Simulation summary

Compound, Space group, System, Theory, Remark, Result
ZrPd5Ag2, I4/mmm, "neutral Ag-on-Zr antisite, 32-atom cell", PBEsol, -, average DOS within approximately ±0.4 eV of the Fermi level 0.534 states/eV per atom
Sr₂MgSO₆, "Fm3̄m, No. 225", "Cu dopant on a Mg site, 1/4 substitution", r2SCAN, -, largest single-site spin moment (m_max) 0.575 Bohr magnetons
RhPdAs, "P4/nmm, No. 129", -, PBEsol, -, E_f -0.46 eV atom⁻¹
zeta′-Au₅Sn, -, "Ga dopant on an Au site (next to 10 Au and 2 Sn), with 20% gallium", PBEsol, -, average DOS within approximately ±0.4 eV of the Fermi level 0.303 states/eV per atom
Mn₂Rh₃Ge, "Cmmm, No. 65", -, r2SCAN, without LO-TO splitting, maximum zone-center phonon frequency (no LO-TO splitting) 273 cm-1
CsCl-type FeSi, -, "Ag dopant on a Fe site, with 6.25% silver", r2SCAN, -, "lattice parameter along the a axis 2.757 Å; ⟨dNN⟩ (dopant site, 8-fold coordination) 2.487 Å; per-atom volume change ΔV/V0 3.346 %"
HfMn₂Ga₅, "C2/m, No. 12", "Zr dopant on a Hf site, 1/4 substitution", r2SCAN, -, ΔE_sub -0.46 eV
AgInSe₂, "R3̄m, No. 166", "Sc dopant on an Ag site, with 25% scandium", BEEF-vdW, -, average DOS within approximately ±0.4 eV of the Fermi level 0.250 states/eV per atom
CeRuAsO, "P4/nmm, No. 129", "(101) surface plane, 7.2 Å thick", r2SCAN, doubtful: the cell isn't fully relaxed, average DOS within approximately ±0.2 eV of the Fermi level 0.861 states/eV per atom; spin polarisation in the vicinity of the Fermi level -7.26 %; largest single-site spin moment (m_max) 0.774 Bohr magnetons
Bi₂O₂Te, "I4/mmm, No. 139", "Mg dopant on a Bi site, with 25% magnesium", HSE06, -, calculated largest gap near EF 0.409 eV; calculated gap between the highest occupied and lowest unoccupied levels 0.000 eV
RbAgInCl6, C2, "(100) surface, 10.4 Å film", LDA, doubtful: it includes the strain energy of another functional's geometry, surface formation energy 0.25 J/m2
U2TlSe6, Immm, "(100) surface, 5.9 Å film", PBEsol, -, mean nearest-neighbor separation 2.674 Å; film thickness (nucleus to nucleus) 3.902 Å; closest atom–atom distance 2.329 Å
wurtz-kesterite Li₂ZnGeSe₄, -, "Sb dopant on a Se site (site 3 of 4), 1/16 substitution", HSE06, -, ΔE_sub 2.41 eV
SnSiGe₂, "Cm, No. 8", "neutral antisite Ge on the Si sublattice (site 2 of 4), vs. pure elements, 32 atoms/cell", SG4, doubtful: it includes the strain energy of another functional's geometry, E_f -0.08 eV
Co₃Al, "P6̄m2, No. 187", "(112̄0) surface plane, 3.8 Å thick", WC, -, total magnetic moment per atom 1.16 μB/atom
Ag₂GeSbS₄, "Pmn2₁, No. 31", "(110) surface plane, 10.3 Å thick", PBEsol, -, conduction band minimum below the vacuum level 3.65 eV